Compound, Symmetry, Theory, Result
La4IrIn, C2/c, DFT (r2SCAN), mean Bader basin volume (La) 29.8 Å³; mean Bader basin volume (Ir) 28.1 Å³; mean Bader basin volume (In) 42.2 Å³
TmPdGa2, Cmcm, DFT (r2SCAN), shear modulus 56.8 GPa; Young's modulus 146 GPa; Poisson ratio 0.28; density 9.68 g/cm³; hydrostatic bulk modulus 112 GPa; universal anisotropy index 0.56
Zr3NiIr2Zn2Al, Amm2, DFT (r2SCAN), resistivity times mean free path along worst axis 24.1 ×10⁻¹⁶ Ω m²
LiGdS2, R-3m, hybrid DFT (HSE06), computed band gap 2.83 eV
TaV2Mo8, C2/m, DFT (r2SCAN), field gradient Vzz (Ta) -1.95 ×10²¹ V/m²; field gradient's asymmetry (Ta) 0.87; quadrupole coupling size (Ta) 150 MHz; highest NQR line (Ta) 29.5 MHz; field gradient Vzz (V) -0.28 ×10²¹ V/m²; field gradient's asymmetry (V) 0.73
Na2LiSc3Se6, C2/m, DFT (r2SCAN), electron effective mass 0.70 electron masses
CuHgNiF6, P42nm, r2SCAN+U, nearest neighbours (Cu–F) 1.92 Å; nearest neighbours (Ni–F) 1.96 Å; nearest neighbours (Hg–F) 2.19 Å
Gd3CCl3, I4132, DFT (r2SCAN), unscreened plasma energy of free electrons 1.52 eV; lowest plasmon 12.95 eV; sunlight absorbed by an opaque piece 68 %; daylight through a 10 nm film 68 %; mean interband ε2 from 800 to 2500 nm 13
ZrNiAs, P-6m2, DFT (r2SCAN), wavelength (dip in reflectance) 400 nm; reflectance (dip in reflectance) 41 %
LiGaPaCl6, P-31c, r2SCAN+rVV10, electron mass (in the ab plane) 35 m_e; electron mass (along c) 40 m_e
Ca6Pd2Ga, Immm, DFT (r2SCAN), magnetisation 0.032 T; spin polarisation at Fermi level -33 %
LiMgAuS2, Pccm, DFT (r2SCAN), quadrupole coupling size (Mg) 5.12 MHz; highest NQR line (Mg) 1.47 MHz; field gradient Vzz (S) 7.75 ×10²¹ V/m²; field gradient's asymmetry (S) 0.38; quadrupole coupling size (S) 13.0 MHz; highest NQR line (S) 6.66 MHz